First-principles data

(101)-oriented α-cristobalite SiO₂ with single ≡Si–OH groups at a surface concentration of 4.9 nm⁻², reaction O-H* + Ru(tmm)(CO)3 → O-Ru(CO)3(tmm·H)* (Ru(tmm)(CO)3 = tricarbonyl(trimethylenemethane)ruthenium) at a full inhibitor layer of (dimethylamino)trimethylsilane (bound by SiMe3(NMe2) + H* → SiC3H9* + C2H7N; 2.5 per nm²), less one molecule per cell,, 1.63 nm² supercell, gas pressure 10 Pa
functional: transition-state theory on HSE06-D3(BJ)//r2SCAN+rVV10
remark: not checked against measurements; with estimated vibrations
Ea(from adsorbed state, 250 °C) in the Arrhenius rate law: 1.26 eV
log10(k/s⁻¹) from the adsorbed state at 250 °C: -0.1
lg(k_rev/s⁻¹), T = 250 °C: 2.7
log10(r_fwd / s⁻¹) per site at 250 °C, reverse reaction neglected: -7.1

bare Ru(10-10), reaction Ru(EtCp)2 → C14H17Ru* + H* (by C-H scission; Ru(EtCp)2 = bis(ethylcyclopentadienyl)ruthenium) at a full inhibitor layer of aniline (bound by aniline → C6H6N* + ½ H2; 3.3 per nm²), 0.92 nm² cell, gas at 10 Pa
functional: transition-state theory on rev-vdW-DF2//r2SCAN+rVV10
remark: not checked against measurements; crowded by its periodic images; its electronic state is in doubt; r2SCAN+rVV10's magnetism here may be an artefact; the inhibitors move aside, over an unknown barrier; with estimated vibrations
Ea(from adsorbed state, 250 °C) in the Arrhenius rate law: 1.93 eV
log10(k/s⁻¹) from the adsorbed state at 250 °C: -5.0

hydroxylated monoclinic ZrO2(-111), with 4.5 bridging OH per nm², reaction Ru(C6H6)(chd) → Ru(C6H6)* + chd (Ru(C6H6)(chd) = (benzene)(1,3-cyclohexadiene)ruthenium), 1.33 nm² cell, gas at 10 Pa
functional: transition-state theory on rev-vdW-DF2//r2SCAN+rVV10
remark: this method missed its lab check on sticking probabilities; a lower path may exist
Ea(from adsorbed state, 250 °C) in the Arrhenius rate law: 2.15 eV
log10(k/s⁻¹) from the adsorbed state at 250 °C: -7.9
lg(k_rev/s⁻¹), T = 250 °C: 5.3
log10 of the reactive uptake coefficient at 250 °C: -19.6

amorphous WO₃ with an OH density of 4.1 nm⁻², as a model of native W oxide, reaction Ru(PhEt)(Et-chd) → Ru(PhEt)* + Et-chd (Ru(PhEt)(Et-chd) = (1-ethyl-1,4-cyclohexadiene)(ethylbenzene)ruthenium), 1.46 nm² supercell, gas pressure 10 Pa
functional: transition-state theory on rev-vdW-DF2//r2SCAN+rVV10
remark: this method missed its lab check on sticking probabilities; a lower path may exist; an electron probably moves on adsorption; an upper limit; crowded by its periodic images; from a constrained structure, not a true saddle; one patch of a glass that a learned potential made; the adsorbed molecule is an ion; with estimated vibrations
Ea(from adsorbed state, 250 °C) in the Arrhenius rate law: 1.06 eV
log10(k/s⁻¹) from the adsorbed state at 250 °C: 2.2

clean W(110), reaction [C6H5N]H* + AlEt3 → [C6H5N]AlEt2* + C2H6 (AlEt3 = triethylaluminium) at a full inhibitor layer of aniline (bound by aniline → C6H6N* + ½ H2; 2.7 per nm²), 1.48 nm² supercell, gas pressure 10 Pa
functional: transition-state theory on r2SCAN+rVV10
remark: not checked against measurements; with estimated vibrations
Ea(from adsorbed state, 250 °C) in the Arrhenius rate law: 1.11 eV
log10(A / s⁻¹) for the reaction from the adsorbed state at 250 °C: 13.0
log10(k/s⁻¹) from the adsorbed state at 250 °C: 2.4
lg(k_rev/s⁻¹), T = 250 °C: -0.6
Arrhenius desorption energy E_des of the gaseous product, T = 250 °C: 0.42 eV
log10 A (s⁻¹) for desorption of the gaseous product at 250 °C: 15.8

a-HfO₂ (6.7 OH/nm²), reaction HfCl4 → HfCl3* + Cl* at a full inhibitor layer of butanoic acid (bound by nPrCOOH + OH* → C4H7O2* + H2O; 5.0 per nm²), 1.19 nm² supercell, gas pressure 10 Pa
functional: transition-state theory on r2SCAN+rVV10
remark: not checked against measurements; from a constrained structure, not a true saddle; one patch of a glass that a learned potential made; the inhibitors move aside, over an unknown barrier; the top may be a constrained point on the way into the layer; the top of the way in, as none of the reaction's own was located; with estimated vibrations
Ea(from adsorbed state, 250 °C) in the Arrhenius rate law: 1.04 eV
log10(A / s⁻¹) for the reaction from the adsorbed state at 250 °C: 11.4
log10(k/s⁻¹) from the adsorbed state at 250 °C: 1.3
log10(r_fwd / s⁻¹) per site at 250 °C, reverse reaction neglected: -7.7

amorphous Si₃N₄ with 4.3 NH₂ and 4.3 NH per 100 Å² of surface, reaction [C9H21NO3Si]H* + Hf(NMe2)4 → [C9H21NO3Si]Hf(NMe2)3* + HNMe2 (Hf(NMe2)4 = tetrakis(dimethylamido)hafnium) at a full inhibitor layer of (3-aminopropyl)triethoxysilane (bound by APTES → SiC9H22NO3* + H*; 1.7 per nm²), 1.16 nm² supercell, gas pressure 10 Pa
functional: transition-state theory on HSE06-D3(BJ)//r2SCAN+rVV10
remark: not checked against measurements; an unconfirmed saddle; its edge-sharing tetrahedra may be unusually reactive; one patch of a glass that a learned potential made; the reference layer relaxed to a lower form; the slab has a lower form; with estimated vibrations
Ea(from adsorbed state, 250 °C) in the Arrhenius rate law: 0.73 eV
log10(k/s⁻¹) from the adsorbed state at 250 °C: 6.0
lg(k_rev/s⁻¹), T = 250 °C: 9.0
log10 of the reactive uptake coefficient at 250 °C: -11.0

clean TiN(100) surface, reaction [C3H7O]* + MoO2Cl2 → Cl* + [C3H7O]MoO2Cl at a full inhibitor layer of isopropanol (bound by iPrOH → C3H7O* + ½ H2; 5.0 per nm²), less one molecule per cell,, 1.78 nm² supercell, gas pressure 10 Pa
functional: transition-state theory on rev-vdW-DF2//r2SCAN+rVV10
remark: not checked against measurements; with estimated vibrations
Ea(from adsorbed state, 400 °C) in the Arrhenius rate law: 0.53 eV
log10(k/s⁻¹) from the adsorbed state at 400 °C: 9.3
log10 of the reactive uptake coefficient at 400 °C: -1.3

bare TiSi₂(001) in the C54 phase, reaction Hf(NMe2)4 → C8H23HfN4* + H* (by C-H scission; Hf(NMe2)4 = tetrakis(dimethylamido)hafnium), 1.57 nm² supercell, gas pressure 10 Pa
functional: transition-state theory on optB88-vdW//r2SCAN+rVV10
remark: r2SCAN+rVV10 missed its lab check on sticking probabilities; the slab has a lower form
Ea(from adsorbed state, 250 °C) in the Arrhenius rate law: 0.87 eV
log10(k/s⁻¹) from the adsorbed state at 250 °C: 4.3
lg(k_rev/s⁻¹), T = 250 °C: 11.7

bare a-Al₂O₃, reaction HfCl4 → HfCl3* + Cl* at a full inhibitor layer of aniline (bound by aniline → C6H6N* + H*; 2.7 per nm²), less one molecule per cell,, 1.11 nm² supercell, gas pressure 10 Pa
functional: transition-state theory on HSE06-D3(BJ)//r2SCAN+rVV10
remark: not checked against measurements; one patch of a glass that a learned potential made; with estimated vibrations
Ea(from adsorbed state, 250 °C) in the Arrhenius rate law: 1.04 eV
log10(k/s⁻¹) from the adsorbed state at 250 °C: 3.1
lg(k_rev/s⁻¹), T = 250 °C: 3.0
log10(r_fwd / s⁻¹) per site at 250 °C, reverse reaction neglected: 3.0

clean Cu(111), reaction Hf(NMe2)4 → C8H23HfN4* + H* (by C-H scission; Hf(NMe2)4 = tetrakis(dimethylamido)hafnium) at a full inhibitor layer of butyltrihydroxysilane (bound by Si(nBu)(OH)3 → SiC4H11O3* + ½ H2; 5.4 per nm²), less one molecule per cell,, 1.48 nm² supercell, gas pressure 10 Pa
functional: transition-state theory on r2SCAN+rVV10
remark: not checked against measurements; from a constrained structure, not a true saddle; the inhibitors move aside, over an unknown barrier; the reference layer relaxed to a lower form; with estimated vibrations
Ea(from adsorbed state, 250 °C) in the Arrhenius rate law: 3.64 eV
log10(A / s⁻¹) for the reaction from the adsorbed state at 250 °C: 9.9
log10(k/s⁻¹) from the adsorbed state at 250 °C: -25.2
log10 of the reactive uptake coefficient at 250 °C: -39.2

amorphous MoO₃ with an OH density of 4.1 nm⁻², as a model of native Mo oxide, reaction Ru(EtCp)2 → C14H17Ru* + H* (by C-H scission; Ru(EtCp)2 = bis(ethylcyclopentadienyl)ruthenium) at a full inhibitor layer of butanethiol (bound by BuSH + OH* → C4H9S* + H2O; 4.1 per nm²), 1.46 nm² supercell, gas pressure 10 Pa
functional: transition-state theory on r2SCAN+rVV10
remark: not checked against measurements; a higher saddle may lie on the way; a surface atom is drawn up, over an unknown barrier; from a constrained structure, not a true saddle; its electronic state is in doubt; one patch of a glass that a learned potential made; with estimated vibrations
Ea(from adsorbed state, 250 °C) in the Arrhenius rate law: 2.18 eV
log10(A / s⁻¹) for the reaction from the adsorbed state at 250 °C: 13.6
log10(k/s⁻¹) from the adsorbed state at 250 °C: -7.4
lg(k_rev/s⁻¹), T = 250 °C: 6.0
log10(r_fwd / s⁻¹) per site at 250 °C, reverse reaction neglected: -13.8

Ru(0001) surface covered by disordered RuO₂ with 3.8 OH/nm² (Ru native-oxide model), reaction O-H* + Zr(NMe2)4 → O-Zr(NMe2)3* + HNMe2 (Zr(NMe2)4 = tetrakis(dimethylamido)zirconium), 1.57 nm² supercell, gas pressure 10 Pa
functional: transition-state theory on r2SCAN+rVV10
remark: this method missed its lab check on sticking probabilities; includes a change of the surface's moments; includes a rearrangement of the surface; one patch of a glass that a learned potential made
Ea(from adsorbed state, 250 °C) in the Arrhenius rate law: 0.05 eV
log10(A / s⁻¹) for the reaction from the adsorbed state at 250 °C: 12.8
log10(k/s⁻¹) from the adsorbed state at 250 °C: 12.4